[r²SCAN+rVV10] surface-hydroxylated m-HfO₂(001) (7.6 OH_br/nm²), surface Hf atom (bonded to 6 O, and to Cl of the adsorbate; 1.1 Å below the adsorbate-free surface's top heavy atom; one of 2 alike) beside reacted AlCl3 (split into AlCl2 (on Hf and O) and Cl (on Hf)), adsorbed at an areal density of 0.95/nm² (remark: other products may be lower): shortest Hf–O bond length = 1.91 Å, d_max(Hf–O) = 2.39 Å, d(Hf–Cl_ads) = 2.68 Å